Simulation summary

Formula	Symmetry	Case	Functional	Remark	Result
TiSi2	Cmcm, no. 63	silicon interstitial	RPBE + transition-state theory with r2SCAN vibrations	the same calculation in r2SCAN missed its lab check on diffusion in compounds	base-10 logarithm of the b-axis defect diffusivity in cm²/s at 300 °C -12.1
Rh2Si	Pnma	stoichiometric crystal	PBEsol + transition-state theory with r2SCAN vibrations	the same calculation in r2SCAN missed its lab check on diffusion in compounds; a lower path may exist	diffusion activation energy Q of Rh in the c direction at 300 °C (net atomic transport, not tracer) 3.21 eV; log₁₀(Dc / cm² s⁻¹) for net Rh transport at 100 °C (non-tracer) -44.0; log₁₀(Dc / cm² s⁻¹) for net Rh transport at 300 °C (non-tracer) -28.8; log₁₀(Dc / cm² s⁻¹) for net Rh transport at 400 °C (non-tracer) -24.7
amorphous oxide with a metal composition of In:Ga:Zn = 2:1:2	-	O atom (bonded to 1 In, 1 Ga and 1 Zn; to 1 In, 1 Ga and 2 Zn without the defect; 2.84 Å from the defect) at an O vacancy (charge +2; the missing O was bonded to 1 In, 1 Ga and 1 Zn; nearest metals Zn at 2.3 Å, Ga at 2.7 Å, In at 3.0 Å, In at 3.1 Å and Ga at 3.4 Å)	r2SCAN meta-GGA	such values missed their lab check; a learned potential made the glass	nuclear quadrupole coupling constant C_Q of ¹⁷O -4.85 MHz; EFG tensor asymmetry 0.84
Cu2O(100) with 5.6 bridging OH/nm² (model of native copper oxide)	-	reaction O-H* + MoOCl4 → O-MoOCl3* + HCl, cell footprint 1.43 nm², gas pressure set to 10 Pa	transition-state theory on r2SCAN+rVV10	not checked against measurements; with estimated vibrations	kB T² d ln k_des/dT for the gaseous product at 250 °C 0.27 eV; log10 of the pre-exponential factor for product desorption in s⁻¹ at 250 °C 15.3; 250 °C desorption rate constant of the gaseous product, as log10(k/s⁻¹) 12.6
single Ru atom on unsupported 1H-phase MoS2 monolayer with a Mo vacancy and three of the S atoms bonded to it also missing, cut from the upper face	-	-	r2SCAN+rVV10	this method missed its lab check	−ΔE_ads at the most stable site, relative to the free atom 7.30 eV; transition-state energy for penetration relative to the free atom -6.44 eV; energy change on moving one Ru atom from the bulk to its most stable site -0.63 eV; energy relative to bulk Ru at the transition state for passing through 0.23 eV; ΔE at the most stable site, relative to an adatom on the defect-free sheet -4.45 eV; relative energy of the pass-through transition state (zero: adatom on pristine sheet) -3.59 eV
bare (0001) face of ruthenium	-	reaction RuCpEt(CO)2 → C9H9O2Ru* + H* (by C-H scission; RuCpEt(CO)2 = dicarbonyl(cyclopentadienyl)(ethyl)ruthenium) at a full inhibitor layer of acetylacetone (enol) (bound by Hacac → C5H7O2* + ½ H2; 2.5 per nm²), cell footprint 1.57 nm², gas pressure set to 10 Pa	transition-state theory on rev-vdW-DF2//r2SCAN+rVV10	not checked against measurements; the inhibitors move aside, over an unknown barrier; with estimated vibrations	Arrhenius activation energy of the reaction from the adsorbed state at 250 °C 1.13 eV; log10 k_fwd (k_fwd in s⁻¹, adsorbed reactant) at 250 °C 0.1; log10 of the reverse rate constant in s⁻¹ at 250 °C 7.2; log10 γ (γ = reaction probability per collision) at 250 °C -12.3
2H-WSe2	P63/mmc	Sc on W's site	r2SCAN+rVV10 with HSE06 band edges	this method missed its lab check on levels	E_ZPL (electron capture, initial charge 0) 1.06 eV; lattice reorganization energy λ (e⁻ capture, initial q = 0) 0.02 eV; full width at half maximum of the emission band at 300 K for electron capture at charge 0 0.08 eV
H-elimination step cyclo[C(CHCH)CCCHCHCH]* → cyclo[C(CHC)CCCHCHCH]* + H* on an Mo(321) slab	-	-	optB88-vdW//rev-vdW-DF2	the same calculation in rev-vdW-DF2 missed its lab check	Ea from the adsorbed reactant 0.46 eV